Calculated properties

1. half-Heusler PdScSb [F-43m, No. 216], (110) slab, 11.1 Å thick film: SevenNet-0 (machine-learned potential) surface energy 0.94 J/m2